crystal & space group & case & method & calculated fundamental gap including spin–orbit effects [eV] \\
\hline
MgZn$_2$Se$_3$ & Cc, #9 & - & derived from HSE06 and from r2SCAN's bands fitted to HSE06's (with spin-orbit coupling) & 2.65 \\
Ga$_4$GeSb$_2$Te & I$\bar{4}$2m, #121 & temperature: 600, carriers: electrons, doping: 19 & r2SCAN & 0.29 \\